DFT results

Cu2TlInSe4 (No. 82) / optB88-vdW (remark: doubtful: it includes the strain energy of another functional's geometry) / formation enthalpy -0.27 eV atom⁻¹
La2FeMo3C4 (No. 21) / MACE-MPA-0 (machine-learned potential) / formation enthalpy 0.01 eV atom⁻¹